First-principles data

[r2SCAN+rVV10] Sn_2/NH-TiN(111) (full NH layer on the next N sites), lowest-energy non-flat-lying structure (remark: an idealized termination): shortest intracluster Sn–Sn distance = 2.82 Å, closest contact with a surface N atom = 2.14 Å, qB(cluster) = 1.05 e, Σm_Hirshfeld over the cluster atoms (spin only) = 1.9 μ_B, cluster/support interaction energy with the isolated cluster kept at its adsorbed geometry (positive for attraction) = 1.25 eV